| Compound | Symmetry | System | Method | Remark | Energy of substitution [eV] |
|---|---|---|---|---|---|
| Cd3ZnSe4 | P-43m | Li(Zn) defect, site fraction 1/4 | GGA-PBEsol | - | 0.12 |
| Cs3MnO3 | P1 | Ba(Cs) defect (5-fold site), site fraction 1/12 | r2SCAN meta-GGA | - | -0.72 |
| Cu2GeS3 | Imm2 | Cd(Cu) defect, site fraction 1/10 | DFT-LDA | doubtful: it includes the strain energy of another functional's geometry | 0.04 |
| SrSn2Se3 | P-3m1 | Cl(Se) defect (next to 6 Sn), site fraction 1/12 | r2SCAN meta-GGA | - | 0.35 |
| Cu2ZnSnSSe3 | P1 | P(S) defect, site fraction 1/4 | SCAN+rVV10 | doubtful: it includes the strain energy of another functional's geometry | 1.19 |
| TiSi3C4 | Amm2 | Hf substituting for Ti, 1 in 6 | r2SCAN meta-GGA | - | 0.66 |
| VMo3 | Fm-3m | Nb(V) defect, site fraction 1/8 | TM | doubtful: it includes the strain energy of another functional's geometry | 0.18 |
| Ga7NP3As3 | Cm | Sb(P) defect (site 2 of 3), site fraction 1/9 | AM05 | doubtful: it includes the strain energy of another functional's geometry | 0.95 |
| Ag3PS4 | Pmn21 | Au substituting for P, 1 in 4 | r²SCAN+SOC | - | 3.34 |
| Sc2TiSnN | P4/mmm | La substituting for Sc, 1 in 12 | HSE06 hybrid DFT | - | 1.26 |
| Y6RhZn5 | C2/m | Ga(Zn) defect (next to 8 Y and 6 Zn), site fraction 1/15 | r2SCAN meta-GGA | - | -0.63 |
| BaIn4Ge2 | P42/mnm | Si(Ge) defect, site fraction 1/8 | r2SCAN meta-GGA | - | 0.45 |